Within r2SCAN+rVV10, MnSb2N4H8S4 [C2/c] is found to have a number of electrons in occupied 3d states per Mn atom of 5.2, a DOS-weighted average of E − E_VBM over occupied Mn 3d states of -2.28 eV, a number of electrons in occupied 5s states per Sb atom of 1.8, a DOS-weighted average of E − E_VBM over occupied Sb 5s states of -8.76 eV, a number of electrons in occupied 5p states per Sb atom of 2.1 and a DOS-weighted average of E − E_VBM over occupied Sb 5p states of -3.61 eV.